Computed values

formula	space group	case	method	result	measured
tetragonal perovskite BiCoO$_{3}$	-	-	r2SCAN+U	density 7.95 g/cm³; energy above competing phases 42 meV/atom	-
YBiCoS5	Pmc21	-	r2SCAN+rVV10	density 5.63 g/cm³; energy above competing phases 156 meV/atom; cohesive energy 4.34 eV/atom; states at Fermi level 0.33 per eV per atom	-
orthorhombic Zn$_{2}$GaSbN$_{4}$	Pmn2$_{1}$, orthorhombic	-	r2SCAN+rVV10	density 6.37 g/cm³; energy above competing phases 8 meV/atom; cohesive energy 3.76 eV/atom	-
Ru2IrO6	P42/mnm	-	DFT (r2SCAN)	density 8.61 g/cm³; energy above competing phases 0 meV/atom; cohesive energy 5.21 eV/atom; states at Fermi level 0.31 per eV per atom	-
monoclinic ZnSi$_{2}$O$_{5}$	P2$_{1}$/c, monoclinic	-	DFT (r2SCAN)	density 3.14 g/cm³; energy above competing phases 28 meV/atom; cohesive energy 5.79 eV/atom	-
monoclinic Sr$_{2}$Sb$_{2}$Te$_{3}$	C2/c, monoclinic	-	rev-vdW-DF2	density 5.20 g/cm³; states at Fermi level 0.013 per eV per atom	-
triclinic AgSc$_{2}$O$_{2}$(PO$_{4}$)	P$\bar{1}$, triclinic	-	r2SCAN+rVV10	density 4.59 g/cm³; energy above competing phases 79 meV/atom; cohesive energy 6.09 eV/atom	-
tetragonal CuCoCr$_{2}$Te$_{6}$	P$\bar{4}$m2, tetragonal	-	r2SCAN+rVV10	density 6.73 g/cm³; energy above competing phases 29 meV/atom; cohesive energy 3.47 eV/atom; states at Fermi level 0.33 per eV per atom	-
tetragonal Cu$_{5}$Co$_{4}$Se$_{8}$	P$\bar{4}$m2, tetragonal	-	DFT (r2SCAN)	density 5.85 g/cm³; cohesive energy 3.67 eV/atom; states at Fermi level 0.252 per eV per atom	-
orthorhombic ZrNiAg$_{2}$	Cmcm, orthorhombic	-	DFT (r2SCAN)	density 8.92 g/cm³; energy above competing phases 82 meV/atom; cohesive energy 4.17 eV/atom; states at Fermi level 0.45 per eV per atom	-
trigonal Pd$_{3}$Ge$_{2}$O$_{5}$	P321, trigonal	-	DFT (r2SCAN)	density 5.06 g/cm³; energy above competing phases 340 meV/atom; cohesive energy 4.29 eV/atom; states at Fermi level 0.27 per eV per atom	-
BaLa5Ir3	C2/m	-	DFT (r2SCAN)	density 7.38 g/cm³; energy above competing phases 15 meV/atom; cohesive energy 5.42 eV/atom; states at Fermi level 0.72 per eV per atom	-
Ta2NO7	C2/m	-	r2SCAN+rVV10	density 5.55 g/cm³; energy above competing phases 288 meV/atom; cohesive energy 6.12 eV/atom; states at Fermi level 0.31 per eV per atom	-
tetragonal CeCu₂O₄	I4₁/a	-	r2SCAN+U	density 6.91 g/cm³	-
monoclinic Gd$_{3}$TiO$_{6}$	P2$_{1}$/c, monoclinic	-	r2SCAN+U	density 7.67 g/cm³; energy above competing phases 86 meV/atom	-
ReSi2O6	P-31m	-	DFT (r2SCAN)	density 7.02 g/cm³; energy above competing phases 180 meV/atom; cohesive energy 6.15 eV/atom	-
trigonal YInW$_{2}$N$_{6}$	P31m, trigonal	-	DFT (r2SCAN)	density 8.53 g/cm³; energy above competing phases 338 meV/atom; cohesive energy 5.55 eV/atom; states at Fermi level 0.18 per eV per atom	-
cubic MgTe	F$\bar{4}$3m, cubic	-	r2SCAN+rVV10	density 3.78 g/cm³; energy above competing phases -492 meV/atom; cohesive energy 3.19 eV/atom	MgTe (phase not stated): cohesive energy = 571 kJ/mol (heats of formation); MgTe (wurtzite, P63mc): density = 3.85 g/cm³
orthorhombic InNbO$_{3}$	Pca2$_{1}$, orthorhombic	non-spin-polarized	DFT (r2SCAN)	density 5.65 g/cm³; cohesive energy 5.80 eV/atom	-
rhombohedral ordered Mg$_{0.5}$Hg$_{0.5}$O	R$\bar{3}$m, rhombohedral	-	DFT (r2SCAN)	density 8.00 g/cm³; cohesive energy 3.65 eV/atom	-
hexagonal Mg$_{3}$BiAs$_{2}$P	P6$_{3}$mc, hexagonal	-	r2SCAN+rVV10	density 4.59 g/cm³; cohesive energy 2.99 eV/atom	-
monoclinic Y$_{2}$ZrN$_{2}$S$_{2}$	P2$_{1}$/c, monoclinic	-	r2SCAN+rVV10	density 4.71 g/cm³; energy above competing phases 22 meV/atom; cohesive energy 6.51 eV/atom	-
Cu3FeSc2Rh2O9	P-6m2	-	r2SCAN+U	density 5.60 g/cm³; energy above competing phases 31 meV/atom	-
monoclinic NiAs$_{2}$S$_{4}$	P2$_{1}$/c, monoclinic	-	r2SCAN+rVV10	density 3.87 g/cm³; energy above competing phases 68 meV/atom; cohesive energy 3.56 eV/atom	-
orthorhombic CuO	Cccm, orthorhombic	-	DFT (r2SCAN)	density 6.77 g/cm³; energy above competing phases 98 meV/atom; cohesive energy 4.04 eV/atom	CuO (C2/c): density = 6.4 g/cm³ (293 to 298 K), cohesive energy = 744.8 kJ/mol (298.15 K, atomisation enthalpy at 298 K)
monoclinic ScGa$_{5}$As	P2$_{1}$/c, monoclinic	-	DFT (r2SCAN)	density 5.65 g/cm³; energy above competing phases 70 meV/atom; cohesive energy 3.40 eV/atom; states at Fermi level 0.17 per eV per atom	-
monoclinic ErFe₃N₄	Cm	-	DFT (r2SCAN)	density 6.88 g/cm³; energy above competing phases 84 meV/atom; states at Fermi level 0.18 per eV per atom	-
rhombohedral Sr$_{3}$Sn$_{3}$Bi$_{4}$	R$\bar{3}$m, rhombohedral	non-spin-polarized	DFT (r2SCAN)	density 6.65 g/cm³; cohesive energy 2.81 eV/atom; states at Fermi level 0.702 per eV per atom	-
hexagonal LuScFe$_{8}$B$_{2}$	P6/mmm, hexagonal	-	DFT (r2SCAN)	density 7.60 g/cm³; energy above competing phases 64 meV/atom; cohesive energy 5.03 eV/atom; states at Fermi level 0.36 per eV per atom	-
orthorhombic Ga	Cmcm, orthorhombic	non-spin-polarized	DFT (r2SCAN)	density 6.38 g/cm³; cohesive energy 2.76 eV/atom; states at Fermi level 0.308 per eV per atom	Ga (orthorhombic, Cmce): density = 5.904 g/cm³ (302.8 K, solid), cohesive energy = 2.81 eV per atom
rhombohedral AuIrO$_{4}$	R$\bar{3}$, rhombohedral	-	DFT (r2SCAN)	density 10.21 g/cm³; cohesive energy 4.04 eV/atom; states at Fermi level 0.494 per eV per atom	-
Ga2WN4	I-42d	-	DFT (r2SCAN)	density 7.19 g/cm³; energy above competing phases 130 meV/atom; cohesive energy 5.13 eV/atom	-